We ran PBEsol on TaIrCo4 in No. 216 (remark: doubtful) and found that its magnetic moment is 0.88 μB/atom.
We ran HSE06 on Bi2Se3O10 in No. 15 and found that its computed bandgap energy is 4.93 eV.
When TiMo4Ge3 in No. 139 is calculated with r2SCAN, the crystal density is 8.866 g/cm3, the mean NN distance is 2.644 angstrom, the lattice parameter a is 4.555 angstrom, the unit-cell edge length c is 11.73 angstrom and the Mo-site bond length averaged over the 8 nearest neighbours is 2.694 angstrom.
We ran GAM on SrLaCu2Al12 in I4/mmm (remark: doubtful: it includes the strain energy of another functional's geometry) and found that its heat of formation is 0.23 eV atom⁻¹.